{"formula": "an O vacancy near the interface of orthorhombic HfO2(100) on amorphous SiO2", "case": "0.7 Å into the orthorhombic HfO2 from interface 1", "xc": "HSE06", "remark": "one site in one model; this method missed its lab check", "CTL (+1/0) relative to the o-HfO2 VBM [eV]": 4.89}
{"formula": "clean Cu(111)", "case": "band of the bend of CH bonded to two C and Ru (the 2nd highest in wavenumber of 6 such; one mode per cell) at the reacting site after the step RuCp2 → Ru(C5H5)* + C5H5*, A_cell = 0.9 nm²", "xc": "PBEsol", "remark": "not checked against measurements; the product may have lower forms", "infrared intensity I_⊥ (per cell, field perpendicular to the surface plane) [km/mol]": 0.0}